{"formula": "HfZrAg", "sg": "P4/mmm", "xc": "MS0", "electronic DOS in a window of about ±0.2 eV centered on the Fermi energy [states/eV per atom]": 0.435}
{"formula": "PtPdSb2", "sg": "P-3m1", "xc": "DFT-PBEsol", "electronic DOS in a window of about ±0.2 eV centered on the Fermi energy [states/eV per atom]": 0.507, "mean magnitude of the group velocity on the Fermi surface [10⁵ m/s]": 6.954}
{"formula": "MoV2Ti", "sg": "F-43m", "case": "(110) slab, 8.6-Å-thick slab", "xc": "DFT-HSE06", "electronic DOS in a window of about ±0.2 eV centered on the Fermi energy [states/eV per atom]": 0.994}
{"formula": "ZnMg2Si", "sg": "Amm2", "case": "(010) slab, 11.7-Å-thick slab", "xc": "HISS", "electronic DOS in a window of about ±0.2 eV centered on the Fermi energy [states/eV per atom]": 0.279}
{"formula": "TbGa2", "sg": "P6/mmm", "xc": "rev-vdW-DF2+U", "electronic DOS in a window of about ±0.2 eV centered on the Fermi energy [states/eV per atom]": 0.460, "mean magnitude of the group velocity on the Fermi surface [10⁵ m/s]": 5.764, "spin polarisation near the Fermi level [%]": -13.77, "maximum atom-resolved spin moment [μB]": 5.975}
{"formula": "Pd3NbZr4", "sg": "P4/mmm", "case": "(110) slab, 9.6-Å-thick slab", "xc": "DFT-PBEsol", "electronic DOS in a window of about ±0.2 eV centered on the Fermi energy [states/eV per atom]": 1.279}
{"formula": "Ni2Co7Ir", "sg": "C2/m", "xc": "HISS", "electronic DOS in a window of about ±0.2 eV centered on the Fermi energy [states/eV per atom]": 0.205, "spin polarisation near the Fermi level [%]": 5.15, "maximum atom-resolved spin moment [μB]": 2.252}
{"formula": "Ti4GeC2Bi", "sg": "P-6m2", "case": "(11-20) slab, 7.9-Å-thick slab", "xc": "r²SCAN+SOC", "remark": "doubtful", "electronic DOS in a window of about ±0.2 eV centered on the Fermi energy [states/eV per atom]": 0.559}
{"formula": "TiZr2Se3Te3", "sg": "Cm", "case": "free-standing 2D crystal, 1-layer-thick film", "xc": "r²SCAN+D3(BJ)+SOC", "electronic DOS in a window of about ±0.2 eV centered on the Fermi energy [states/eV per atom]": 0.246}
{"formula": "AuPd2Ba", "sg": "R-3m", "case": "(11-20) slab, 11.6-Å-thick slab", "xc": "DFT-r2SCAN", "electronic DOS in a window of about ±0.2 eV centered on the Fermi energy [states/eV per atom]": 0.341}
{"formula": "Al6MnSi2", "sg": "P-62m", "case": "(10-10) slab, 5.9-Å-thick slab", "xc": "DFT (LDA)", "electronic DOS in a window of about ±0.2 eV centered on the Fermi energy [states/eV per atom]": 0.407, "maximum atom-resolved spin moment [μB]": 1.374}
{"formula": "AgPd3", "sg": "P6_3/mmc", "xc": "DFT-HSE06", "electronic DOS in a window of about ±0.2 eV centered on the Fermi energy [states/eV per atom]": 0.639}